rev-vdW-DF2 run on HCl/IrSi(011) (b < a < c setting, Si-terminated) with 8.9 Cl/nm² preadsorbed, lateral cell area: 1.57 nm² finished: Cl-H bond length within the adsorbate = 1.30 Å